{"formula": "monoclinic zirconium oxide", "case": "Ga_Zr-V_O, charge -2, spin 1/2, on the O site with 3 Zr at a mean 2.09 Å, about C1 symmetry, nucleus: O with 3 Zr at 2.04 to 2.18 Å, 3.82 Å from the atom with the most spin", "xc": "HSE", "isotropic ¹⁷O hyperfine coupling a [MHz]": -6.20, "axial ¹⁷O hyperfine coupling b (A∥ = a + 2b) [MHz]": -0.78, "quadrupole coupling eQVzz/h of ¹⁷O [MHz]": 1.01, "field-gradient asymmetry η": 0.71, "net spin on the atom (in its Voronoi cell) [electrons]": 0.015, "net s spin on the atom (in its PAW sphere) [electrons]": 0.001}
{"formula": "monoclinic HfO2", "sg": "P21/c", "case": "Lu on Hf's site next to Ta on Hf's site, charge -1, spin 1/2, about C1 symmetry, nucleus: O with 1 Hf at 2.00 Å, 1 Ta at 2.02 Å and 1 Lu at 2.25 Å, 2.02 Å from the atom with the most spin", "xc": "r2SCAN on HSE06 geometries", "remark": "in a test radical the isotropic part was over 25% off the all-electron value", "isotropic ¹⁷O hyperfine coupling a [MHz]": 0.85, "axial ¹⁷O hyperfine coupling b (A∥ = a + 2b) [MHz]": -3.28}
{"formula": "α-Al2O3", "sg": "R-3c", "case": "La on Al's site next to Zr on Al's site, charge -1, spin 1, about C1 symmetry, nucleus: O with 3 Al at 1.82 to 2.02 Å and 1 La at 2.42 Å, 3.35 Å from the atom with the most spin", "xc": "PBEsol on HSE06 geometries", "isotropic ¹⁷O hyperfine coupling a [MHz]": -5.69, "axial ¹⁷O hyperfine coupling b (A∥ = a + 2b) [MHz]": -1.51, "quadrupole coupling eQVzz/h of ¹⁷O [MHz]": 3.13, "net spin on the atom (in its Voronoi cell) [electrons]": 0.046}